Computed values

r²SCAN-D4//rev-vdW-DF2 predicts that solid Fe(C5H4SiMe3)2 (C5H4SiMe3 has SMILES C[Si](C)(C)c1cc[cH-]c1) (molecular crystal, sp. gr. P21/c, Z(primitive) = 2) (remark: the same calculation in rev-vdW-DF2 missed its lab check on differences between like compounds) has a latent heat of sublimation at 298 K of 97.5 kJ/mol.
PBE0-D4//rev-vdW-DF2 gives solid Cu(C7H11N2)(C6H12) (C7H11N2 has SMILES CC([NH-])=CC1=NCCC1, C6H12 has SMILES C=CC(C)(C)C) (molecular crystal, space group P212121, 4 formula units per primitive cell) (remark: the same calculation in rev-vdW-DF2 missed its lab check on differences between like compounds) a latent heat of sublimation at 298 K of 98.0 kJ/mol.
r²SCAN+rVV10//rev-vdW-DF2 predicts that solid Ga(C8H14NO)(NMe2)2 (C8H14NO has SMILES CC([O-])=CC(C)=NC(C)C) (molecular crystal, space group P21/c, 4 formula units per primitive cell) (remark: the same calculation in rev-vdW-DF2 missed its lab check on differences between like compounds) has a latent heat of sublimation at 298 K of 123.0 kJ/mol.
rev-vdW-DF2 gives solid Ba(C5Me5)2(C4H13N3) (C4H13N3 has SMILES NCCNCCN) (crystalline molecular solid, C2/c, 4 formula units per primitive unit cell, crystallographic disorder removed in the model) (remark: this method missed its lab check on differences between like compounds; this functional's sublimation energies depend on the pseudopotentials) a latent heat of sublimation at 298 K of 169.3 kJ/mol.
rev-vdW-DF2 gives solid Pb(C9H10NS2)2 (C9H10NS2 has SMILES CN(Cc1ccccc1)C(=S)[S-]) (molecular crystal, space group P2/c, 2 formula units per primitive cell) (remark: this method missed its lab check on differences between like compounds; this functional's sublimation energies depend on the pseudopotentials) a latent heat of sublimation at 298 K of 203.2 kJ/mol.